Computed values

MgCN2 (magnesium cyanamide) (No. 166) / rVV10 / maximum phonon frequency at Γ (simulation cell) 2070 cm⁻¹
AuSeBr (No. 2) / rVV10 / maximum phonon frequency at Γ (simulation cell) 233.4 cm⁻¹
FeCo (Amm2) / MACE-MPA-0 (machine-learned potential) / maximum phonon frequency at Γ (simulation cell) 214.4 cm⁻¹ / mixing energy relative to Co and Fe in the P63/mmc structure 1.286 meV atom⁻¹
AlGaCO (No. 25) / DFT (r2SCAN) / maximum phonon frequency at Γ (simulation cell) 817.8 cm⁻¹ / excess enthalpy over a mechanical mixture of P-4m2 Al2CO and P-4m2 Ga2CO -12.97 meV atom⁻¹
Ga2SeS2 (No. 8) / DFT (PBEsol) / maximum phonon frequency at Γ (simulation cell) 408.9 cm⁻¹ / excess enthalpy over a mechanical mixture of Cm Ga2S3 and Cm Ga2Se3 4.062 meV atom⁻¹
YSc2In3S6 (No. 12) / DFT (PBEsol) / maximum phonon frequency at Γ (simulation cell) 291.8 cm⁻¹
Mg2HgZnTe2S2 (No. 42) / vdW-DF2 / maximum phonon frequency at Γ (simulation cell) 305.6 cm⁻¹ / excess enthalpy over a mechanical mixture of I-42m Mg2HgZnS4 and I-42m Mg2HgZnTe4 38.19 meV atom⁻¹
Na3VO8 (No. 121) / r²SCAN+D3(BJ) / maximum phonon frequency at Γ (simulation cell) 958.5 cm⁻¹
9R-zinc sulfide / MACE-MPA-0 (machine-learned potential) / maximum phonon frequency at Γ (simulation cell) 311.2 cm⁻¹
La4Sc2O9 (No. 8) / DFT (r2SCAN) / maximum phonon frequency at Γ (simulation cell) 607.0 cm⁻¹
Sr2SbAsH2 (Pm) / rev-vdW-DF2 / maximum phonon frequency at Γ (simulation cell) 1777 cm⁻¹
SnC (tin carbide) (No. 8) / PET-OMat-S (machine-learned potential) / maximum phonon frequency at Γ (simulation cell) 1089 cm⁻¹
SrTiO3 (strontium titanate) (No. 74) / DFT (r2SCAN) / maximum phonon frequency at Γ (simulation cell) 835.8 cm⁻¹
CsBiO2 (C2/c) / DFT (PBEsol) / maximum phonon frequency at Γ (simulation cell) 546.4 cm⁻¹
Na4SiCN4 (C2/m) / DFT (PBEsol) / maximum phonon frequency at Γ (simulation cell) 1952 cm⁻¹
HfTi2Ru3Al6 (No. 44) / DFT (r2SCAN) / maximum phonon frequency at Γ (simulation cell) 401.8 cm⁻¹ / excess enthalpy over a mechanical mixture of F-43m TiRuAl2 and F-43m HfRuAl2 1.121 meV atom⁻¹